1. amorphous InGaZnO4 of low density (4.75 g/cm³), O atom (bonded to 2 In, 1 Ga and 1 Zn at 2.02 to 2.30 Å), defect-free, quenched sample 6: HSE06 on r2SCAN geometries (remark: such values missed their lab check; a learned potential made the glass; the sign means little, as η is near 1) ¹⁷O quadrupolar coupling constant C_Q -2.68 MHz